Calculations on BiCo6Y12 [Im-3, no. 204] with r²SCAN yield a formation energy per atom of -0.2 eV/atom. Calculations on Rb2AgC2O6 [C2/m, no. 12] with r²SCAN yield a formation energy per atom of -1.5 eV/atom. With r²SCAN+U+rVV10, we obtain for KSrMnCl6 [C2/c] a formation energy per atom of -2.0 eV/atom. Calculations on Fe3SrSi2 [P63/mmc, no. 194] with r²SCAN yield a formation energy per atom of -0.3 eV/atom. With r²SCAN+rVV10, we obtain for Bi2Y4TeSe [P2/m, no. 10] a formation energy per atom of -1.5 eV/atom. With r²SCAN, we obtain for Np2Ce2S7 [Imm2, no. 44] a formation energy per atom of -2.1 eV/atom. With r²SCAN, we obtain for TiNiBaS3 [Cmcm, no. 63] a formation energy per atom of -1.6 eV/atom. Calculations on Ba2Eu2Sb2O [I4/mmm] with r²SCAN+rVV10 yield a formation energy per atom of -1.9 eV/atom. Calculations on Ga2Pt2NbTa [Pm, no. 6] with r²SCAN yield a formation energy per atom of -0.7 eV/atom. With r²SCAN, we obtain for FeCo [P21/m] a formation energy per atom of -0.2 eV/atom. With r²SCAN, we obtain for Zn14AuAg [Amm2, no. 38] a formation energy per atom of 0.0 eV/atom. Calculations on ScYBa2Te5 [Cmc21, no. 36] with r²SCAN+rVV10 yield a formation energy per atom of -1.8 eV/atom. Calculations on Y2Au4CdIn [P4/mmm] with r²SCAN yield a formation energy per atom of -0.7 eV/atom. With r²SCAN+rVV10, we obtain for SnYCsCl6 [P312, no. 149] a formation energy per atom of -2.1 eV/atom. Calculations on Sc4AuSeS2 [P2/m, no. 10] with r²SCAN yield a formation energy per atom of -1.7 eV/atom. Calculations on Ru2Sb3Te [Pm, no. 6] with r²SCAN yield a formation energy per atom of -0.3 eV/atom.